Calculated properties

InN, Si_{In} center, defect charge +1, conc. 1E20 cm-3, w/o free-carrier scattering, directional avg. | r2SCAN + T-matrix and Boltzmann transport (remark: this method missed its lab check on dopants that give free carriers; the defect's scattering is probably a little low) | lattice thermal conductivity suppression (1 − κL/κL,0) at room temperature 49 % | extra thermal resistivity at room temperature 8.2 m K/kW
rutile O₂Sn (P4₂/mnm), Hg_{Sn} center, charge 0, spin 1, about D2h symmetry, nucleus: Sn with 6 O at 2.04 to 2.07 Å, 3.75 Å from the atom with the most spin, mean of 4 alike | HSE | spin density integrated over the atom's Voronoi cell 0.000 electrons | site-projected net spin of s character (PAW sphere) -0.002 electrons | d-projected spin magnetization within the atom's PAW sphere 0.004 electrons | f-orbital spin population in the atom's PAW sphere 0.001 electrons
amorphous In-Ga-O with In:Ga = 1:2, Ga atom (neighbours O at 1.80, 1.82, 1.90 and 1.99 Å; nearest metal Ga at 2.97 Å; 2.1 Å from the defect) at an O vacancy (charge +2; the missing O was bonded to 1 In and 2 Ga; nearest metals Ga at 2.1 Å, Ga at 2.2 Å, In at 2.9 Å, In at 3.3 Å and Ga at 3.4 Å) | LAK on r2SCAN geometries (remark: such values missed their lab check; a learned potential made the glass; the sign means little, as η is near 1) | ⁷¹Ga C_Q -29.3 MHz | asymmetry parameter η of the electric field gradient tensor 0.90
α-cristobalite SiO₂(101) with a surface OCH₃ density of 4.9 nm⁻², Cl atom (bonded to C of the surface) of reacted BCl3 (split into BCl2 (on O) and CH3Cl (with CH3 from the slab, with no bond to the surface)), θ = 0.61 nm⁻² | PBEsol ΔSCF on r2SCAN+rVV10 geometries (remark: its lab check passed, but had no case like this; other products may be lower) | Cl 2p3/2 binding energy (referenced to the vacuum level of the adsorbate-free surface, calibrated to one measured line) 204.70 eV
SiH₃OC(CF₃)(CHC(CF₃)(O)) on the (100) surface of rhodium | optB88-vdW//rev-vdW-DF2 (remark: the same calculation in rev-vdW-DF2 missed its lab check on binding energies; some starts fell apart, so it may be short-lived) | harmonic Gibbs free energy of adsorption at 10 Pa and 200 °C -1.26 eV | harmonic Gibbs free energy of adsorption at 10 Pa and 300 °C -0.94 eV | harmonic Gibbs free energy of adsorption at 10 Pa and 400 °C -0.63 eV
slab of Si(111) whose top-layer atoms are each capped with one H, etch step (*Si)Si(OH)3 + H(g) → *Si• + SiH(OH)3(g) (H• breaking the last Si-Si back bond), in-plane cell area of 1.15 nm² | r2SCAN+rVV10 (remark: not checked against measurements) | E_ads of the reactant (negative if bound) -0.08 eV | ΔE (separated reactants → separated products) -0.96 eV | reaction energy ΔEr (free reactants to adsorbed products, desorption excluded) -1.32 eV | E_des of the gaseous product 0.36 eV
α-Al2O3 (R-3c), C on Al's site next to Zn on Al's site, charge -1, spin 1/2, about C1 symmetry, nucleus: Al with 6 O at 1.75 to 2.12 Å, 3.09 Å from the atom with the most spin | r2SCAN on HSE06 geometries (remark: the sign means little, as η is near 1) | quadrupole coupling constant CQ(²⁷Al) -7.52 MHz
gaseous Se(OH)2, name: dihydroxoselenium | binary-encounter-Bethe (BEB) theory on G0W0 levels//ωB97X-D3(BJ) (remark: not checked against measurements) | position of the maximum in the electron ionisation cross-section 78 eV
SiGe (F-43m) with Be on 6.25% of the Ge sites (1.5×10²¹ cm⁻³), ordered alloy, periodic array of neutral dopants, at the undoped r2SCAN lattice, no spin-orbit coupling | LAK on r2SCAN geometries (remark: the same calculation in HSE06 missed its lab check) | computed ΔEg (undoped host, same hole density, jellium background) 0.059 eV | hole optical effective mass (undoped host, same hole concentration, jellium background) 0.410 mₑ | unscreened plasma energy of the undoped host at the same hole concentration with a jellium background 3.14 eV
beta-Ga2O3 (C2/m), Li on Ga's site, charge -2, at a 6-fold site of Ga, Cs symmetry | PBEsol at r2SCAN's lattice | ⟨d(Li–O)⟩ over 3 O neighbors of the defect Li 2.007 Å
amorphous In-Zn-O with In:Zn = 5:1, O atom (bonded to 4 In; 2.13 Å from the defect) at an O vacancy (charge +2; the missing O was bonded to 4 In; nearest metals In at 2.3 Å, In at 2.7 Å, In at 2.7 Å, In at 2.9 Å and In at 3.5 Å) | LAK on r2SCAN geometries (remark: such values missed their lab check; a learned potential made the glass; includes a lasting rearrangement of the glass) | ¹⁷O QCC (C_Q) 2.21 MHz
NiSi₂ (Fm-3m), Nᵢ center, P_NH₃ = P_H₂ = 1 bar, solid solution only, compounds not considered | r²SCAN (remark: not checked against measurements) | log₁₀ ceq (dissolved N atoms per host atom, T = 100 °C) -27.8 | log₁₀ ceq (dissolved N atoms per host atom, T = 400 °C) -14.5 | log₁₀ ceq (dissolved N atoms per host atom, T = 800 °C) -8.1
Al(N(CH₃)₂)I2* -> AlI₂* + N(CH₃)₂* on D023-ZrAl₃(110), Al terminated | harmonic transition-state theory on optB88-vdW//rev-vdW-DF2 (remark: the same calculation in rev-vdW-DF2 missed its lab check on barriers) | log10 k_fwd (s⁻¹) at 200 °C 6.9 | log10 k_fwd (s⁻¹) at 300 °C 8.0 | log10 k_fwd (s⁻¹) at 400 °C 8.8 | log10 of the reverse rate constant in s⁻¹ at 300 °C, per site at unit coverages 6.4 | common logarithm of the reaction probability per molecule striking the surface from the gas at 300 °C 0.0
second transition state in the aqueous cleavage of the Sc-O bond of Sc(OH)2(H2O)-OSi(OH)3 (a cluster model of a silicate of Sc) by HF2⁻, 3 further explicit waters, etchant at 1 mol/L, a path on which the metal first binds the new group; at this point: Sc-F forms | ωB97M-V/SMD//B3LYP-D4 | Sc(central)–O(leaving) Wiberg index 0.59 | partial charge on the central Sc from IAO population analysis 1.38 e | charge of the departing O atom in the intrinsic atomic orbital basis -1.03 e | bond order (Wiberg) of the nascent Sc–F bond 0.06
clean Pt(111), reaction N2H4 → NH2* + NH2* (dissociative adsorption), surface supercell of 1.07 nm² | r2SCAN+rVV10 (remark: its electronic state is in doubt) | zero-point energy correction to the adsorption energy before reaction 0.09 eV
Ta (P4₂/mnm), Crᵢ migration | PBEsol on r2SCAN geometries (remark: the same calculation in r2SCAN missed its lab check) | E_saddle,max − E_sub 3.57 eV
monoclinic HfO₂, Nb_{Hf}–S_{O} pair, charge +1, on the O site with 3 Hf at 2.04 to 2.14 Å, atom: Nb with 6 O at 1.93 to 2.25 Å and 1 S at 2.32 Å, part of the defect | HSE06 ΔSCF on r2SCAN geometries (remark: such values missed their lab check, which had only other elements) | Nb 3d core-level binding energy shift relative to substitutional Nb on the Hf site in charge state +1 -0.59 eV
SiO₂/Si(110) interface, Si dangling bond (backed by three Si, a centre of the Pb family) near the interface, 0.9 Å into the Si from interface 1, total charge 0, reaction: Si• + H2S → Si-SH + H | LC-ωPBE (remark: one path at one site in one model; the bonds that change differ from those named; the released atom ends up bonded, not free; not checked against measurements) | ΔETS vs. DB⁰ + H₂S(g) 1.52 eV
amorphous In-Zn oxide (In:Zn = 1:3), Zn atom (bonded to 5 O at 1.93 to 2.41 Å), defect-free, quenched sample 6 | r2SCAN with semicore states (remark: such values missed their lab check; a learned potential made the glass) | ⁶⁷Zn NQCC (C_Q) -26.5 MHz
a single S adatom on Ru(10-10) | GGA-PBEsol | nearest Ru neighbor distance at the minimum-energy binding site 2.32 Å | vertical distance above the outermost atom of the clean surface, at the minimum-energy site 1.22 Å | Bader charge q in the most favorable site -0.46 e | Hirshfeld spin moment (absolute value) of the adsorbed atom at its global-minimum adsorption site 0.00 Bohr magnetons
HfZrO4 (Pc), C on O's site next to Ti on Hf's site, polar orthorhombic phase, Hf and Zr in alternate (001) planes, charge -1, spin 1/2, on the O site with 2 Hf and 1 Zr at a mean 2.11 Å, about C1 symmetry, nucleus: O with 1 Hf at 2.02 Å, 1 Ti at 2.09 Å and 1 Zr at 2.14 Å, 2.67 Å from the atom with the most spin | DD-PBE0 on HSE06 geometries (remark: this charge is never the stable one) | ¹⁷O isotropic hyperfine coupling constant -10.4 MHz | anisotropic part b of the ¹⁷O hyperfine interaction (A∥ = a_iso + 2b) -6.45 MHz | ¹⁷O NQCC 1.70 MHz | spin density integrated over the atom's Voronoi cell 0.039 electrons
the first transition state in the aqueous cleavage of the Ga-O bond of GaCl2(H2O)-OGa(OH)2(H2O) (a cluster model of Ga2O3) by HF, 3 further explicit waters, etchant at 1 mol/L, a path on which the metal first binds the new group; at this point: Ga-F forms | ωB97M-V/SMD//B3LYP-D4 | Ga(central)–O(leaving) Wiberg index 0.49 | partial charge on the central Ga from IAO population analysis 1.05 e | charge of the departing O atom in the intrinsic atomic orbital basis -0.81 e | bond order (Wiberg) of the nascent Ga–F bond 0.14
N on O's site in amorphous Ga-Zn oxide (Ga:Zn = 1:1), charge 0, with N bonded to Ga at 1.88 Å, Ga at 1.89 Å, Ga at 1.91 Å | r²SCAN (remark: a learned potential made the glass) | AIM charge q(N) of that atom -1.21 e
MgSiO₃ in non-crystalline form, one N2 molecule, at the minimum-energy site of one simulation cell, centre 2.36 Å from the closest atom of the guest-free glass, closest contact N···Mg = 2.30 Å | r2SCAN+rVV10 (remark: not checked against measurements; a learned potential made the glass) | incorporation energy relative to the isolated gas species (negative if bound) 0.40 eV | ΔZPE of dissolution 0.06 eV